{"compound": "bare Ru(0001) versus amorphous SiO2 with 4.1 OH per nm²", "system": "initial uptake of tricarbonyl(1,3-cyclohexadiene)ruthenium after the inhibitor trimethoxy(propyl)silane (100 Pa; a layer with a one-molecule gap in each cell wherever it stays), precursor at 10 Pa", "method": "transition-state theory on r2SCAN+rVV10 (no better than guessing on published processes)", "remark": "this method missed its lab check on sticking probabilities; first steps on ideal surfaces, not a film's selectivity; one patch of a glass that a learned potential made; the limits are for a further step that takes 1 s or no time; the slab has a lower form; this approach missed its lab check on selectivity; uptake on Ru(0001) may be too high; uptake on SiO2 may be too low", "lower limit of log10 of the uptake rate on Ru(0001) over that on SiO2 (150 °C)": 4.6, "lower limit of log10 of the uptake rate on Ru(0001) over that on SiO2 (250 °C)": 4.8, "lower limit of log10 of the uptake rate on Ru(0001) over that on SiO2 (350 °C)": 4.9, "upper limit of log10 of the uptake rate on Ru(0001) over that on SiO2 (150 °C)": 12.4, "upper limit of log10 of the uptake rate on Ru(0001) over that on SiO2 (250 °C)": 13.5, "upper limit of log10 of the uptake rate on Ru(0001) over that on SiO2 (350 °C)": 12.0}